First-principles data

compound  system  method  Bader charge on a single B atom at 0.6 Å from the defect centre [e]  Bader charge on a single B atom at 1.5 Å from the defect centre [e]  avg. Bader charge (2 B sites, 2.0 Å from defect center) [e]  avg. Bader charge (2 N sites, 2.4 Å from defect center) [e]  Bader charge on a single B atom at 2.5 Å from the defect centre [e]  Bader charge on a single N atom at 2.7 Å from the defect centre [e]
h-BN  antisite B on the N sublattice adjacent to an interstitial H atom (B<sub>N</sub>–H<sub>i</sub>), experimental lattice constants, q = +1  r²SCAN  -0.39  2.10  1.92  -2.18  2.21  -2.20